Calculated properties

mercury vanadium oxide HgV4O10 (C2/m); DFT (r2SCAN); formation enthalpy: -2.32 eV/atom
Si3Te4 (R-3m); r²SCAN+rVV10; formation enthalpy: 0.10 eV/atom
calcium zirconium oxide Ca2ZrO4 (Pbam); r²SCAN+rVV10; formation enthalpy: -3.56 eV/atom
SrSi2B2O8 (P-1); r²SCAN+rVV10; formation enthalpy: -2.90 eV/atom
scandium aluminum nitride Sc3AlN2 (P63/mmc); hybrid DFT (HSE06); formation enthalpy: -1.51 eV/atom
Ho2IrGe (P21/m); DFT (r2SCAN); formation enthalpy: -0.98 eV/atom
titanium tantalum carbide TiTa3C4 (Pm-3m); DFT (PBEsol); formation enthalpy: -0.78 eV/atom
orthorhombic Bi2SiO5 (Cmc21); hybrid DFT (HSE06); formation enthalpy: -1.82 eV/atom
Mg2Pd3Au intermetallic (Cmmm); r²SCAN+rVV10; formation enthalpy: -0.59 eV/atom
Hf2ZrN4 (Fd-3m); DFT (r2SCAN); formation enthalpy: -1.84 eV/atom
Li2IrAl intermetallic (F-43m); DFT (r2SCAN); formation enthalpy: -0.50 eV/atom
Dy4Hg intermetallic (I4/mmm); DFT (r2SCAN); formation enthalpy: -0.23 eV/atom
Li4Pd3Ga (R-3m); DFT (r2SCAN); formation enthalpy: -0.50 eV/atom
thorium iron cobalt silicide ThFeCo4Si3 (P63/m); DFT (r2SCAN); formation enthalpy: -0.43 eV/atom
potassium lanthanum telluride KLaTe4 (P4/nbm); DFT (r2SCAN); formation enthalpy: -1.20 eV/atom
rubidium calcium oxide Rb2Ca2O3 (P21/c); hybrid DFT (HSE06); formation enthalpy: -2.03 eV/atom
FeIn31Te16S32 (Cm); r²SCAN+rVV10; formation enthalpy: -0.60 eV/atom
Li5Ga4 intermetallic (P-3m1); r²SCAN+rVV10; formation enthalpy: -0.36 eV/atom
Tb2CuGe4O12 (P-1); DFT (r2SCAN); formation enthalpy: -2.29 eV/atom
Ca4TiN4 (P-1); r²SCANh; formation enthalpy: -1.35 eV/atom
Cu10Hg3Zn2Sn5S20 (C2); hybrid DFT (HSE06); formation enthalpy: -0.48 eV/atom
SrAl2Sb2O7 (R32); DFT (r2SCAN); formation enthalpy: -2.53 eV/atom
bismuth scandium oxide BiScO3 (R3c); DFT (r2SCAN); formation enthalpy: -2.54 eV/atom
MgSb2Te4 (R-3m); DFT (r2SCAN); formation enthalpy: -0.37 eV/atom